DFT results

F_ad on free-standing ML 2H-WS<sub>2</sub> at 2% tensile biaxial strain was studied in r2SCAN+rVV10 (remark: not checked against measurements), where its binding energy of the free neutral atom to the sheet (positive if bound) equals 1.34 eV.